HSE06 on r²SCAN geometries predicts that a Zn atom (with a share of the trapped electrons; neighbours O at 1.99, 2.00 and 2.18 Å; nearest metal Ga at 2.51 Å; 1.81 Å from the defect) at an O vacancy (charge 0; the missing O was bonded to 1 In, 1 Ga and 2 Zn; nearest metals Ga at 1.7 Å, Zn at 1.8 Å, Zn at 2.3 Å, In at 2.4 Å and Zn at 3.2 Å) in amorphous InGaZnO4 (remark: such values missed their lab check; a learned potential made the glass; the sign means little, as η is near 1) has a ⁶⁷Zn quadrupole coupling constant (C_Q) of 18.5 MHz and an EFG asymmetry parameter η of 0.82.
transition-state theory on rev-vdW-DF2//r²SCAN+rVV10 predicts that the reaction MoCl5 → MoCl4* + Cl* at a full inhibitor layer of trimethoxy(propyl)silane (bound by Si(nPr)(OMe)3 → SiC6H15O3* + ½ H2; 1.9 per nm²), less one molecule per cell, on bare (0001) face of ruthenium (in-plane cell area 1.57 nm², pressure of the gas 10 Pa) (remark: not checked against measurements; with estimated vibrations) has an Ea(from adsorbed state, 400 °C) in the Arrhenius rate law of 0.22 eV, a common logarithm of the forward reaction rate coefficient (per second, from the adsorbed state) at 400 °C of 11.5 and a log10 of the site-normalised forward rate (s⁻¹) at 400 °C, reverse step neglected of 4.1.
HSE06 band edges on the r²SCAN+rVV10 line-up gives a shorted capacitor of polar (Pca21) ZrO2 (001) between Ti-ended TiN(111) electrodes (6 cation planes thick, rock-salt TiN strained to fit the film, abrupt single-domain model, polarization counted from cubic fluorite) (remark: this method missed its lab check; the film is so thin that its interfaces distort its middle) a conduction-band offset from the electrode Fermi level (P away from the interface) of 1.05 eV, an electron barrier height for polarization directed toward the interface of 0.76 eV, a Schottky barrier for holes ΦBp (P away from the contact) of 4.43 eV and a depth of the valence-band maximum below the electrode Fermi level (P toward the interface) of 4.73 eV.
r²SCAN+rVV10//rev-vdW-DF2 gives HCN adsorbed on the (010) surface of ScSi with mixed Sc/Si termination (lattice parameters c < a < b) (remark: the same calculation in rev-vdW-DF2 missed its lab check) an adsorption energy E_ads (negative = bound) of -1.89 eV and an E_form (ref. CH4(g), NH3(g), H2(g)) of 1.70 eV.
harmonic transition-state theory on rev-vdW-DF2 predicts that SiCl3CH3* → SiCl2CH3* + Cl* on the Si-terminated NiSi2(111) surface (remark: this method missed its lab check on barriers) has a base-10 logarithm of the forward reaction rate constant in s⁻¹ at 200 °C of 5.2, a base-10 logarithm of the forward reaction rate constant in s⁻¹ at 300 °C of 6.4, a base-10 logarithm of the forward reaction rate constant in s⁻¹ at 400 °C of 7.3, a lg(k_rev/s⁻¹) at 300 °C, site-normalised, unit coverages of -1.4 and a reactive sticking coefficient at 300 °C (log10) of -6.4.
r²SCAN + SOC + a Boltzmann size-effect model gives B19 IrW (single-crystalline, specularity parameter p = 0, average over crystal orientations) (remark: not checked against measurements; its bulk resistivity comes from a calculation that missed its lab check) a resistivity of a 5 nm wide square wire at 295 K of 32.1 μΩ cm, a resistivity of a 10 nm wide square wire at 295 K of 22.9 μΩ cm, a resistivity of a 20 nm wide square wire at 295 K of 18.3 μΩ cm and a resistivity of a 50 nm wide square wire at 295 K of 15.7 μΩ cm.
rev-vdW-DF2 predicts that one Al atom on free-standing pristine monolayer 1H-NbS2 (at the transition state for passing through) has a sheet distortion energy (E_dist) of 5.07 eV.
r²SCAN on HSE06 geometries gives a B dopant on a Si site in sinoite (Si2N2O) (charge +1, spin 1, about C1 symmetry, nucleus: B with 1 O at 1.42 Å and 3 N at 1.53 to 1.65 Å, part of the defect, 1.63 Å from the atom with the most spin) (remark: in a test radical the isotropic part was over 25% off the all-electron value) a ¹¹B Fermi contact term A_iso of -16.8 MHz and a ¹¹B anisotropic hyperfine constant b (A∥ = a + 2b) of 0.68 MHz.
rev-vdW-DF2//r²SCAN+rVV10 gives the etch step (*O)3GeF + H2O(g) → (*O)2GeF(OH) + *OH (H2O breaking the Ge-O back bond; Ge in place of the reacting Si atom) on α-cristobalite SiO2(101) slab terminated by 4.9 single Si–OH groups per nm² of surface (1.63 nm² slab model) (remark: r2SCAN+rVV10 missed its lab check on barriers; a higher saddle may lie on the way) an activation barrier relative to the adsorbed reactants of 1.28 eV, a transition-state energy relative to the separated reactants of 0.62 eV and an Ea,rev of 0.65 eV.
PBEsol ΔSCF on HSE06 geometries gives an O atom (bonded to 3 Al at 1.75 to 1.93 Å; 1.2 Å from the defect's centre; 3.2 Å into the amorphous Al2O3 from the interface) at an O vacancy (charge +2; 3.1 Å into the amorphous Al2O3 from the interface) in a stack of amorphous ZrO2 on amorphous Al2O3 (remark: atoms' shifts narrowly missed their lab check; one small model of the interface; includes a wider rearrangement of the stack; atoms move off their sites; the defect has rebonded away from its first site; includes this model's interface dipole) an O 1s core-level shift with respect to the mean binding energy in the interior of a-ZrO2 without the defect of 1.73 eV, an O 1s initial-state shift with respect to the average binding energy in the interior of the amorphous ZrO2 without the defect of 0.63 eV and a final-state contribution to the O 1s core-level shift relative to the mean line inside defect-free amorphous ZrO2 of 1.10 eV.
r²SCAN+rVV10//rev-vdW-DF2 predicts that CH2CHCHC adsorbed on Ir(211) (remark: the same calculation in rev-vdW-DF2 missed its lab check) has an E_form using CH4 gas and H2 gas as references of 2.76 eV.
LDA gives (Y, F) co-substituted perovskite SrTiO3 (1 Y on Ti sites and 1 F on O sites per 4 formula units) (most favorable arrangement found, cell and ions relaxed, space group P1, pseudo-cubic axes with a ≤ b ≤ c, monodomain fixed-strain response at 0 K) (remark: the same calculation in r2SCAN+rVV10 missed its lab check; the cell is polar, so this may be a frozen ferroelectric's response; omits the quantum motion that keeps real SrTiO3 non-polar) a directionally averaged static relative permittivity εr of 55.0, a zero-frequency relative permittivity along a of 93.9, a b-axis static dielectric constant of 40.4 and a static relative permittivity along the c axis of 30.6.